crystal  space group  case  method  remark  result
Rb2SrSnTe4  I-42m  -  SevenNet-0 (machine-learned potential)  -  formation energy per atom -1.0 eV per atom
Au4Mg2SiGeS6Se2  No. 8  -  PET-MAD-S 1.6 (machine-learned potential)  -  formation energy per atom -0.5 eV per atom
Mn2CrGeN(100) surface  No. 140  10.3 Å thick  HSE06 hybrid DFT  -  net magnetization 1.5 μ_B/atom
MnFe2Ni3  Amm2  (110) surface, 3.7 Å film  HSE06 hybrid DFT  doubtful  work function 3.8 eV
Mg2ZnO3(010) surface  No. 40  4.0 Å thick  HISS  -  calculated lowest direct bandgap 4.385 eV
Au3Ag3Al2  No. 189  substitutional mercury on the gold site (Hg_Au), 1 out of 9  DFT (PBEsol)  -  ΔE_sub 0.9 eV
PtGe2(110) surface  No. 58  8.5 Å thick  HSEsol  doubtful: it includes the strain energy of another functional's geometry  surface energy σ 1.2 J/m2
KNaTl2O2  No. 8  -  DFT (PBEsol)  -  formation energy per atom -1.0 eV per atom
YZr3Al8  P3m1  -  HSE06 hybrid DFT  -  density of states within about 0.4 eV of the Fermi energy 0.310 states/eV per atom
TaH2  No. 225  -  DFT (PBEsol)  -  average volume per atom 8 Å^3/atom
Ti5Co  P63/mmc  -  r2SCAN meta-GGA  -  density of states within about 0.4 eV of the Fermi energy 1.137 states/eV per atom
ThPt2(100) surface  No. 139  6.2 Å thick  PET-OMat-S (machine-learned potential)  -  surface energy σ 1.4 J/m2
CoAsS  No. 198  substitutional antimony on the arsenic site (Sb_As), 1 out of 8  r2SCAN meta-GGA  -  ΔE_sub 0.6 eV
FrLiWO4  I-4  neutral O interstitial, 28-atom cell, from the pure elements  DFT (PBEsol)  doubtful: the cell isn't fully relaxed  defect formation energy 2.9 eV
Cu2SiTe3  No. 8  neutral silicon-on-tellurium antisite (Si_Te) (next to 2 Cu and 2 Si), 30-atom supercell, elemental reference states  DFT (PBEsol)  -  defect formation energy 0.9 eV
zincblende ZnS  No. 216  substitutional rhenium on the zinc site (Re_Zn), Re doping level: 6.25%  r2SCAN meta-GGA  -  total magnetic moment per cell 0.997 Bohr magnetons; highest spin moment of any atom 0.599 Bohr magnetons
Ta4Pt5Ge5  No. 1  substitutional silicon on the germanium site (Si_Ge) (9-fold site), 1 out of 10  vdW-DF3-opt2  doubtful: it includes the strain energy of another functional's geometry  ΔE_sub -0.2 eV
LaIr4Se8  R-3m  P substituting for Se (site 1 of 2), 1 in 16  optB88-vdW  -  density of states within about 0.4 eV of the Fermi energy 0.326 states/eV per atom
Ba3ScTi2O9  No. 164  -  SevenNet-0 (machine-learned potential)  -  K0 138 GPa
Fe3AlGe(10-11) surface  No. 166  16.8 Å thick  r2SCAN meta-GGA  -  calculated bandgap energy 0.0 eV
K2NiF4-type Ba2ZrO4  -  substitutional hydrogen on the oxygen site (H_O) (next to 2 Zr), 1 out of 20  MACE-MPA-0 (machine-learned potential)  -  ΔE_sub 4.4 eV
defect chalcopyrite MnGa2Se4  -  substitutional chromium on the manganese site (Cr_Mn), 1 out of 5  DFT (PBEsol)  -  ΔE_sub 0.9 eV
Ga7P3As4  No. 160  neutral gallium vacancy (V_Ga) (site 5 of 7), 42-atom supercell, elemental reference states  DFT (PBEsol)  doubtful  defect formation energy 4.2 eV
YPt3As(100) surface  No. 107  10.0 Å thick  HSE06 hybrid DFT  doubtful: it includes the strain energy of another functional's geometry  surface energy σ 1.5 J/m2
AcCuF6  R-3m  (11-20) surface, 3.6 Å film  vdW-DF2  doubtful: it includes the strain energy of another functional's geometry  surface energy σ 0.5 J/m2
Rh4PtGa5(110) surface  No. 123  8.3 Å thick  HSEsol  -  calculated bandgap energy 0.0 eV
LaScIn  No. 129  -  DFT (PBEsol)  -  formation energy per atom -0.3 eV per atom
Ge3Si5  P-4m2  Al substituting for Si (next to 2 Ge and 2 Si), 1 in 20  HSE06 hybrid DFT  doubtful: it includes the strain energy of another functional's geometry  ΔE_sub 0.9 eV
Cs2ZnSnTe2Se2  No. 5  -  HSE06 hybrid DFT  -  K0 16 GPa
Mg3MoN4  No. 31  substitutional silver on the magnesium site (Ag_Mg) (site 1 of 2), 1 out of 12  DFT (PBEsol)  -  total magnetic moment per cell 0.999 Bohr magnetons; highest spin moment of any atom 0.229 Bohr magnetons
SrMn2F6  No. 12  -  PBEsol+DMFT  not the ground state  max. long-lived d moment (PM state) 4.918 Bohr magnetons; largest instantaneous d-electron local moment 4.926 Bohr magnetons
Bi6Se4S2Te3  No. 8  -  DFT-LDA  doubtful: it includes the strain energy of another functional's geometry  Bi2Se2Te–Bi2S2Te mixing energy (R-3m endmembers as reference) 0.259 meV atom⁻¹